First-principles data

- chalcopyrite zinc germanium phosphide (space group I-42d), zinc-site lithium, growth conditions most conducive to defect formation: r2SCAN with HSE06 band edges defect formation energy E^f for a mid-gap Fermi level 0.32 eV
- Hf3O3N2 (space group Cm), nitrogen-site carbon, 2a site at x = 0.56, y = 0, z = 0.36, growth conditions giving the lowest defect formation energy: r2SCAN with HSE06 band edges (remark: further charges may be stable) defect formation energy E^f for a mid-gap Fermi level 2.40 eV
- MgP4 (magnesium tetraphosphide) (space group P2_1/c), phosphorus vacancy, at (0.4, 0.61, 0.1), Wyckoff 4e, for the growth condition that minimizes the defect's E_f: r2SCAN with HSE06 band edges defect formation energy E^f for a mid-gap Fermi level 1.70 eV
- Ba2Nb2O7 (space group Cmc2_1), oxygen-site nitrogen, 4a site at x = 0, y = 0.15, z = 0.98, growth conditions giving the lowest defect formation energy: r2SCAN with HSE06 band edges defect formation energy E^f for a mid-gap Fermi level 2.28 eV